Calculated properties

W₃PN₂ (R32); WC; calculated bandgap energy: 0.0 eV
Hf2ZnSi (P-1), Pb substituting for Si, 1 in 8; BEEF-vdW; electronic DOS in a window of about ±0.4 eV centered on the Fermi energy: 0.569 states/eV per atom
SnMoS2Se2 (P1), Sb substituting for S (site 1 of 4), 1 in 12; HSE06 hybrid DFT (remark: doubtful: it includes the strain energy of another functional's geometry); substitution energy E_sub: 0.1 eV
Ta₄MoC₄ (100) surface (I4/m), 10.4 Å film; PET-OMAD-S (machine-learned potential); surface energy σ: 2.8 J m-2